First-principles data

linear response in PBEsol run on BRh6Si3Y (P-6m2, no. 187) finished: EPC constant λ = 0.28
r2SCAN+rVV10 run on Cl5Na2Pd (C2/m, no. 12), wavelength: 633, thickness: 10 finished: lowest of the three principal plasma energies = 0.06 eV, spectral width of the transparent region above the lowest plasmon frequency = 4.73 eV, optical reflectance for 633 nm light = 34 %, plasmonic figure of merit −ε′/ε″ at 633 nm = 0.00, CIELAB L* = 60, a* value = 2
the Bethe-Salpeter equation (on r2SCAN's bands, from G0W0's gap) run on KH4ClF4 (C2), gap: G0W0 finished: calculated excitation energy of the lowest bright exciton (using the G0W0 quasiparticle gap) = 8.71 eV
rev-vdW-DF2 run on Cd2OF2 (Cc) finished: cell volume per atom = 15 Å^3/atom
r2SCAN+rVV10 run on AuI (P42/ncm, no. 138) finished: main component Vzz of the iodine EFG tensor = -57.09 10²¹ V/m², I quadrupolar asymmetry parameter ηQ = 0.74, highest ¹²⁷I NQR frequency = 262.5 MHz
HSE run on KLi3Se2 (C2/m, no. 12) finished: calculated min. direct gap = 3.55 eV
r2SCAN with independent particles and HSE06's gap run on CdCs2Se4Ti (C2/c, no. 15) finished: electronic contribution to the relative permittivity at the independent-particle level = 4.90, polarization-dependent absorption edge shift = 0.15 eV, theoretical maximum solar cell efficiency for a film 500 nm thick = 9.9 %, α(589 nm) = 0.00 per μm
r²SCAN run on CdO6SnTe (P312, no. 149) finished: calculated min. direct gap = 2.58 eV
r2SCAN+D4 run on ClGaTe (Pnnm, no. 58) finished: wavenumber of the softest optical phonon = 21 cm-1, max. Gamma-point phonon frequency (incl. LO/TO splitting) = 382 cm-1, summed width of the hyperbolic frequency windows = 95 cm-1, wavenumber of the lowest infrared-active vibration = 82 cm-1
r²SCAN run on Al3GaO6 (Pna21, no. 33), spin-restricted finished: crystal binding energy relative to isolated atoms = 6.03 eV per atom
r2SCAN+rVV10 with independent particles and HSE06's gap run on LiS2Sb (C2/c, no. 15) finished: electronic contribution to the relative permittivity at the independent-particle level = 10.82, polarization-dependent absorption edge shift = 0.95 eV, theoretical maximum solar cell efficiency for a film 500 nm thick = 15.5 %, α(589 nm) = 15.10 per μm
r²SCAN run on K2ScReO6 (Fm-3m) finished: magnetization M = 0.0 μB per atom
r2SCAN+rVV10 run on LiBeF3 (R-3) finished: cell volume per atom = 17 Å^3/atom
HSE run on AlO3Sb (R-3, no. 148) finished: calculated min. direct gap = 4.74 eV
linear response in r2SCAN run on RhRuTc6 (P-6m2, no. 187) finished: electron-phonon coupling constant λ (r2SCAN) = 0.76
r2SCAN+rVV10 run on MgPb2As2 (P-3m1) finished: ΔEf = -0.3 eV per atom
r2SCAN+D4 run on S2Ti (R-3m, no. 166) finished: crystal density = 2.90 g/cm^3, energy above the convex hull of competing phases = 22 meV atom⁻¹ [measured: S2Ti (C6, P-3m1): density = 3.27 g/cm³]
r2SCAN+rVV10 run on KAs4O6I (P6/mmm) finished: crystal density = 4.29 g/cm^3, energy above the convex hull of competing phases = -38 meV atom⁻¹, crystal binding energy relative to isolated atoms = 4.05 eV per atom
r²SCAN run on Mg2N3V (Cmc21, no. 36) finished: crystal density = 3.27 g/cm^3, energy above the convex hull of competing phases = -120 meV atom⁻¹, crystal binding energy relative to isolated atoms = 4.90 eV per atom
optB86b-vdW run on C2InN3 (Ama2, no. 40) finished: ΔEf = 0.3 eV per atom
GGA-PBEsol run on InNbTi (P63/mmc, no. 194) finished: ω_log = 17.5 meV, λ⟨ω²⟩ = 143 meV²
a fit to the RPA's screening (on r2SCAN's bands) run on Br5Cs3HK (P63/m, no. 176) finished: screening parameter μ = 1.20 Å⁻¹
r2SCAN, averaged at 300 K run on Ag2Cl4Pd (Cmce, no. 64) finished: mean hole effective mass mh* = 1.189 m0
r2SCAN+rVV10 run on SnTe (Cmcm, no. 63) finished: crystal density = 6.46 g/cm^3, energy above the convex hull of competing phases = 26 meV atom⁻¹, crystal binding energy relative to isolated atoms = 3.24 eV per atom, density of states at the Fermi energy = 0.01 per eV per atom [measured: SnTe (Fm-3m): cohesive energy = 568 kJ/mol (heats of formation); SnTe (cubic, Fm-3m): density = 6.5 g/cm³ (298 K)]